DFT results

CCSD(T)//ωB97X-D3(BJ) predicts that gaseous SiFBr3 (name: tribromofluorosilane) (remark: not checked against measurements) has an AEA of 1.00 eV and a VDE of the anion of 2.76 eV. ωB97M-V//ωB97X-D3(BJ) predicts that gaseous AgCl(PMe3) (name: chloro(trimethylphosphine)silver) (remark: not checked against measurements; the ion is at best metastable; a dipole-bound anion wouldn't show in this basis) has an AEA of -0.11 eV. r2SCAN-D4//ωB97X-D3(BJ) predicts that gaseous ZnMe2(SMe2) (name: (dimethyl sulfide)dimethylzinc) (remark: not checked against measurements; the ion is at best metastable; a dipole-bound anion wouldn't show in this basis) has an EA_ad (anion is a loosely bound fragment complex) of 0.20 eV. r2SCAN-D4//ωB97X-D3(BJ) predicts that gaseous TiCpF (name: (cyclopentadienyl)fluorotitanium) (remark: not checked against measurements; a ground state's spin is unsure) has an AEA of 0.56 eV and a VDE of the anion of 0.58 eV. ωB97M-V//ωB97X-D3(BJ) predicts that gaseous Mo(CO)(PMe3) (name: carbonyl(trimethylphosphine)molybdenum) (remark: not checked against measurements; a ground state's spin is unsure; spin-contaminated) has an AEA of 0.53 eV and a VDE of the anion of 0.57 eV. ωB97M-V//ωB97X-D3(BJ) gives gaseous LaClI (name: chloroiodolanthanum) (remark: not checked against measurements) an AEA of 1.41 eV. B2GP-PLYP-D3(BJ)//ωB97X-D3(BJ) gives gaseous C2H5Cl (name: chloroethane) (remark: not checked against measurements) an EA_ad (anion is a loosely bound fragment complex) of 0.21 eV. CCSD(T)//ωB97X-D3(BJ) gives gaseous TiFCl (name: chlorofluorotitanium) (remark: not checked against measurements; a ground state's spin is unsure) an AEA of 1.23 eV and a VDE of the anion of 1.29 eV. PBE0-D3(BJ)//ωB97X-D3(BJ) predicts that gaseous AuI (name: gold monoiodide) (remark: not checked against measurements) has an AEA of 2.08 eV. r2SCAN-D4//ωB97X-D3(BJ) predicts that gaseous CuCp(C2Me2) (name: (2-butyne)(cyclopentadienyl)copper) (remark: not checked against measurements; the ion is at best metastable; a dipole-bound anion wouldn't show in this basis) has an AEA of 0.07 eV. r2SCAN-D4//ωB97X-D3(BJ) predicts that gaseous NiCl (name: nickel monochloride) (remark: not checked against measurements; a ground state's spin is unsure) has an AEA of 1.64 eV. r2SCAN-D4//ωB97X-D3(BJ) gives gaseous Si(iPr)F2 (name: difluoro(isopropyl)silicon) (remark: this method's mean absolute error is over its lab check's limit) an AEA of 1.48 eV.